DFT-HSE06 gives IrInBr6 in C2 a calculated minimum direct band gap of 3.22 eV, a calculated band gap including spin-orbit coupling of 3.10 eV and a calculated lowest direct bandgap including spin-orbit interaction of 3.12 eV.
r2SCAN+rVV10 gives HgS2O6F2 in P-3 a calculated minimum direct band gap of 4.14 eV and a calculated band gap including spin-orbit coupling of 3.48 eV.
DFT-HSE06 gives KLi2SbS4 in I-42m a calculated minimum direct band gap of 3.29 eV, a calculated band gap including spin-orbit coupling of 3.29 eV and a calculated lowest direct bandgap including spin-orbit interaction of 3.29 eV.
r2SCAN+rVV10 predicts that RuI3Br in P21/m has a calculated minimum direct band gap of 0.32 eV and a calculated band gap including spin-orbit coupling of 0.00 eV.
DFT-HSE06 gives CrIn3Tl3Br8 in C2/m a calculated minimum direct band gap of 2.13 eV and a calculated band gap including spin-orbit coupling of 2.10 eV.
r2SCAN+rVV10 gives C17H19NO2S in Cc a calculated minimum direct band gap of 3.14 eV.
r2SCAN+U+rVV10 predicts that MnH6S4O16 in P21/c has a calculated minimum direct band gap of 5.50 eV.
DFT-HSE06 gives CaFr2H4 in I4/mmm a calculated minimum direct band gap of 3.72 eV, a calculated band gap including spin-orbit coupling of 3.65 eV and a calculated lowest direct bandgap including spin-orbit interaction of 3.68 eV.
r2SCAN+rVV10 gives Tl2LiNaCl4 in Imma a calculated minimum direct band gap of 3.51 eV and a calculated band gap including spin-orbit coupling of 2.61 eV.
DFT-HSE06 predicts that ErHoNCl3 in C2/m (remark: 4f levels left out) has a calculated minimum direct band gap of 3.80 eV.
DFT-HSE06 gives UK2Cl6 in P-1 a calculated minimum direct band gap of 3.25 eV.
r2SCAN+rVV10 gives TlSrTeI in R3m a calculated minimum direct band gap of 2.73 eV and a calculated band gap including spin-orbit coupling of 2.29 eV.